Calculations on the (10-11) surface of Ni6Zn8Ga (space group R-3) (11.1 Å film) with DFT (r2SCAN) yield a WF of 4.4 eV.

With DFT (r2SCAN), we obtain for the (111) surface of Cs2TaI6 (space group Fm-3m) (6.6 Å film) a WF of 3.8 eV.

With DFT (PBEsol), we obtain for a slab cut parallel to the (010) plane of AuAg₄Sn (about 9 Å thick (on the ordered crystal's own axes)) a WF of 4.4 eV.

With AM05, we obtain for the (100) surface of orthorhombic Zr₂AuC (space group #63) (8.1 Å film) a WF of 3.0 eV.